Simulation summary

loss of H from the side group of cyclo[C(C(CH2)(CH3))CH(O)CHC(CH2)CHCH]* to the surface, giving cyclo[C(C(CH2)2)CH(O)CHC(CH2)CHCH]* + H*, on Ru(0001) | rev-vdW-DF2 (remark: not checked against measurements) | reaction energy (each species adsorbed separately) -0.66 eV
amorphous SiO2 with 4.1 OH per nm², reaction [C11H19O2]* + Hf(NMe2)4 → NMe2* + [C11H19O2]Hf(NMe2)3* (Hf(NMe2)4 = tetrakis(dimethylamido)hafnium) at a full inhibitor layer of 2,2,6,6-tetramethyl-3,5-heptanedione (enol) (bound by Hthd + OH* → C11H19O2* + H2O; 1.4 per nm²), less one molecule per cell,, 1.45 nm² cell | HSE06-D3(BJ)//r²SCAN+rVV10 (remark: not checked against measurements; one patch of a glass that a learned potential made; the slab has a lower form) | reaction energy (from the separated reactants to the adsorbed products) 1.07 eV
CCHCHCHC(C)CC(a) → CCHCHCHCC(a) + C2(a) on the molybdenum (321) surface | r²SCAN+rVV10//rev-vdW-DF2 (remark: not checked against measurements) | reaction energy (each species adsorbed separately) -0.86 eV
BHN(CH3)2* → BN(CH3)2* + H* on W(110) | rev-vdW-DF2 (remark: not checked against measurements) | reaction energy (each species adsorbed separately) -0.10 eV
bare Cu(111) surface, reaction Hf(NMe2)4 → C8H23HfN4* + H* (by C-H scission; Hf(NMe2)4 = tetrakis(dimethylamido)hafnium) at a full inhibitor layer of benzenethiol (bound by PhSH → C6H5S* + ½ H2; 5.4 per nm²), less one molecule per cell,, cell footprint 1.48 nm² | optB88-vdW//r²SCAN+rVV10 (remark: not checked against measurements; a product has no bond to the surface, and might desorb; a surface atom is drawn up, over an unknown barrier; the inhibitors move aside, over an unknown barrier) | reaction energy (from the separated reactants to the adsorbed products) 1.41 eV
dissociation of adsorbed MoF4 into MoF3* and F* on Si-terminated Mo3Si(110) | rev-vdW-DF2 (remark: this method puts whole depositions too far uphill; a bond is so stretched that an adsorbate may be little more than its pieces) | reaction energy (each species adsorbed separately) -0.45 eV
splitting of surface-bound AlH(acac) into AlH* and acac* at Rh(111), acac: acetylacetonate | rev-vdW-DF2 (remark: this method puts whole depositions too far uphill) | reaction energy (each species adsorbed separately) 1.44 eV